First-principles data

Within HSE06 + SOC, electron transport in F1 Hf1 O4 V1 (C2/m, #12) is found to have a Seebeck coefficient at 600 K (doping 1e+18 per cm³) of -650 μV/K, a Seebeck coefficient at 600 K (doping 1e+19 per cm³) of -452 μV/K, a Seebeck coefficient at 600 K (doping 1e+20 per cm³) of -259 μV/K and a Seebeck coefficient at 600 K (doping 1e+21 per cm³) of -92 μV/K.